Calculated properties

PBEsol run on Hf2CuRh (space group P4/mmm) finished: lowest optical phonon at the zone centre (negative if imaginary) = 81.12 cm⁻¹
r2SCAN run on CaLaAsS (space group R3m) finished: lowest optical phonon at the zone centre (negative if imaginary) = 115.7 cm⁻¹, mean electronic relative permittivity = 7.940, long-wavelength refractive index (mean over directions) = 2.818